Computed values

Task: estimate the ωB97M-V/SMD//B3LYP-D4 with no outer waters result for [CdCl(H$_2$O)$_5$]+ in water (octahedral coordination, spin singlet).
Answer: bond order between cadmium and chlorine from Wiberg analysis 0.27 and cadmium–water Wiberg bond order (WBO) 0.09